First-principles data

Task: estimate the r2SCAN on r2SCAN+rVV10 geometries result for the adsorbed product of the step O-SiMe2(NMe2)* + H → O-SiMe(NMe2)(CH2)* + H2 (earlier: SiMe2(NMe2)2 binds at O-H and loses NMe2 as HNMe2) on hydroxylated α-cristobalite SiO<sub>2</sub>(101) (single silanols, 4.9 OH/nm²) (surface concentration Γ = 0.61 nm⁻²) (remark: the product may have lower forms).
Answer: shift of the vacuum level by the adsorbate (relative to the adsorbate-free surface) -0.62 eV